With r²SCAN, we obtain for tetragonal vanadium cobalt hydride V7Co5H10 (No. 123) a density of 6.30 g/cm³, an energy above competing phases of 80 meV/atom, a cohesive energy of 3.76 eV/atom and a states at Fermi level of 0.53 per eV per atom.
Calculations on monoclinic titanium ruthenium oxide TiRuO4 (No. 14) with r²SCAN yield a density of 5.65 g/cm³, an energy above competing phases of 50 meV/atom and a cohesive energy of 5.93 eV/atom.
Calculations on Y2SbO5 (C2) with r2SCAN+rVV10 yield a density of 5.80 g/cm³, an energy above competing phases of 186 meV/atom and a cohesive energy of 6.17 eV/atom.
With r²SCAN, we obtain for Ag3CuHf2O6 (P63) a density of 8.04 g/cm³ and a cohesive energy of 5.48 eV/atom.
With r²SCAN, we obtain for orthorhombic intermetallic Ca2MoCu (No. 26) a density of 3.57 g/cm³, an energy above competing phases of 91 meV/atom, a cohesive energy of 3.39 eV/atom and a states at Fermi level of 0.79 per eV per atom.
Calculations on rhombohedral HfSi2N4 (No. 148) with r2SCAN+rVV10 yield a density of 5.80 g/cm³, an energy above competing phases of 99 meV/atom and a cohesive energy of 6.52 eV/atom.
Calculations on monoclinic Ag2TeS3 (No. 9) with r2SCAN+rVV10 yield a density of 5.39 g/cm³, an energy above competing phases of -5 meV/atom and a cohesive energy of 3.10 eV/atom.
With r²SCAN, we obtain for monoclinic copper titanium oxide Cu4Ti3O8 (No. 10) a density of 4.91 g/cm³, an energy above competing phases of 57 meV/atom and a cohesive energy of 5.63 eV/atom.
Calculations on monoclinic FeScSb2O6 (No. 14) with r2SCAN+U+rVV10 yield a density of 5.23 g/cm³ and an energy above competing phases of 39 meV/atom.
With r²SCAN, we obtain for tetragonal intermetallic Ni2Pd3 (No. 123) a density of 10.93 g/cm³, an energy above competing phases of 29 meV/atom, a cohesive energy of 4.31 eV/atom and a states at Fermi level of 1.08 per eV per atom.
With r²SCAN, we obtain for Li4Si3(BF4)4F12 (R3) a density of 1.98 g/cm³, an energy above competing phases of 17 meV/atom and a cohesive energy of 5.02 eV/atom.
Calculations on HfMnP (Pnma) with revTPSS yield a density of 10.53 g/cm³ and a states at Fermi level of 0.33 per eV per atom.
Calculations on monoclinic iron(III) titanate (No. 12) with r2SCAN+U yield a density of 3.96 g/cm³. Experimentally, Fe2TiO5 (pseudobrookite, Cmcm) has a density of 4.39 g/cm³ (mineral specific gravity).
Calculations on rhombohedral Sr2RuIO6 (No. 148) with r²SCAN yield a density of 5.29 g/cm³, an energy above competing phases of 51 meV/atom and a cohesive energy of 4.65 eV/atom.
With r²SCAN, we obtain for orthorhombic titanium tantalum nitride TiTa3N6 (No. 22) a density of 9.48 g/cm³, an energy above competing phases of 139 meV/atom, a cohesive energy of 7.00 eV/atom and a states at Fermi level of 0.19 per eV per atom.
With r²SCAN, we obtain for rhombohedral Ti6Se7S2 (No. 148) a density of 4.85 g/cm³, an energy above competing phases of 67 meV/atom and a cohesive energy of 4.81 eV/atom.
With r2SCAN+U+rVV10, we obtain for monoclinic titanium tin oxide TiSnO2 (No. 4) (spin-unpolarized) a density of 5.33 g/cm³ and a states at Fermi level of 0.121 per eV per atom.
With r2SCAN+rVV10, we obtain for monoclinic Ba2Bi2OSe4 (No. 11) a density of 6.57 g/cm³, an energy above competing phases of 32 meV/atom and a cohesive energy of 4.08 eV/atom.
With r²SCAN, we obtain for Sc2W3N6 (Cm) a density of 9.92 g/cm³ and a cohesive energy of 6.66 eV/atom.
Calculations on Cu2Sb-type manganese aluminum germanide with GGA-PBEsol yield a density of 5.95 g/cm³, an energy above competing phases of 21 meV/atom and a states at Fermi level of 0.60 per eV per atom. As measured, it has a density of 5.65 g/cm³ (tetragonal).
Calculations on tetragonal cobalt germanide Co8Ge (No. 139) with GGA-PBEsol yield a density of 9.46 g/cm³, an energy above competing phases of 22 meV/atom and a states at Fermi level of 0.99 per eV per atom.
Calculations on rhombohedral zinc platinum oxide ZnPtO2 (No. 166) with r²SCAN yield a density of 10.71 g/cm³, an energy above competing phases of 153 meV/atom, a cohesive energy of 4.14 eV/atom and a states at Fermi level of 0.67 per eV per atom.
Calculations on triclinic gold molybdenum telluride Au4MoTe4 (No. 1) with r2SCAN+rVV10 yield a density of 10.90 g/cm³, an energy above competing phases of 85 meV/atom, a cohesive energy of 3.53 eV/atom and a states at Fermi level of 0.26 per eV per atom.
With r2SCAN+U, we obtain for tetragonal NiGeRuO5 (No. 139) a density of 5.52 g/cm³ and an energy above competing phases of 280 meV/atom.